Simulation summary

r2SCAN meta-GGA predicts that C11b Hf2Cu has an energy below which phonons contribute half of the electrical resistivity at 77 K of 11 meV. PBEsol+SOC predicts that CrB-type ThPt has an energy below which phonons contribute half of the electrical resistivity at 77 K of 8.4 meV. r2SCAN meta-GGA gives hexagonal LaYPd4Sn2 (space group P-6m2) an energy below which phonons contribute half of the electrical resistivity at 77 K of 9.4 meV. r2SCAN meta-GGA gives orthorhombic Y6Mg5In (space group Cmmm) an energy below which phonons contribute half of the electrical resistivity at 77 K of 11 meV. r2SCAN meta-GGA predicts that hexagonal LaMg2 (space group P63/mmc) has an energy below which phonons contribute half of the electrical resistivity at 77 K of 6.6 meV. r2SCAN meta-GGA gives cubic NiCu7 (space group Fm-3m) an energy below which phonons contribute half of the electrical resistivity at 77 K of 18 meV. PBEsol+SOC predicts that hexagonal Hf2Se (space group P63/mmc) has an energy below which phonons contribute half of the electrical resistivity at 77 K of 11 meV. r2SCAN meta-GGA gives cubic Laves phase ThMg2 an energy below which phonons contribute half of the electrical resistivity at 77 K of 6.2 meV. r2SCAN meta-GGA gives hexagonal ScNi3Ga2 (space group P63/mmc) an energy below which phonons contribute half of the electrical resistivity at 77 K of 15 meV. r2SCAN meta-GGA gives rhombohedral Er4YAl15 (space group R-3m) an energy below which phonons contribute half of the electrical resistivity at 77 K of 15 meV. r2SCAN meta-GGA predicts that BaCd2 (space group Imma) has an energy below which phonons contribute half of the electrical resistivity at 77 K of 6.5 meV. r2SCAN meta-GGA gives hexagonal YScZn2Sn2 (space group P63/mmc) an energy below which phonons contribute half of the electrical resistivity at 77 K of 14 meV. r2SCAN meta-GGA predicts that rhombohedral Sc2GaN (space group R-3m) has an energy below which phonons contribute half of the electrical resistivity at 77 K of 7.6 meV. r2SCAN meta-GGA gives tetragonal BaRuIrGe2 (space group I-4m2) an energy below which phonons contribute half of the electrical resistivity at 77 K of 10 meV. r2SCAN meta-GGA predicts that Heusler ScCu2In has an energy below which phonons contribute half of the electrical resistivity at 77 K of 10 meV. r2SCAN meta-GGA gives ZnAl (space group R-3m) an energy below which phonons contribute half of the electrical resistivity at 77 K of 12 meV. PBEsol+SOC predicts that Bi2AsTe (space group R-3m) has an energy below which phonons contribute half of the electrical resistivity at 77 K of 8.4 meV.